formula & space group & functional & calculated minimum direct band gap [eV] & calculated band gap including spin-orbit coupling [eV] \\
\hline
tetragonal Sr6Ni2AsCl5 & I4/mmm, No. 139 & HSE06 & 0.48 & 0.48 \\